formula  case  theory  remark  WF after adsorption [eV]
Ru(0001) slab with an ordered (2×2) overlayer of O adatoms in threefold hcp positions (¼ monolayer)  reacted WOCl4 (split into Cl3OW (on O and Ru) and Cl (on Ru)), adsorbed at an areal density of 0.99/nm²  r2SCAN on r2SCAN+rVV10 geometries  other products may be lower  5.72
adsorbate-free Mo(110)  reacted N2O (split into N2 (on Mo) and O (on Mo)), adsorbed at an areal density of 0.89/nm²  r2SCAN on r2SCAN+rVV10 geometries  other products may be lower  4.71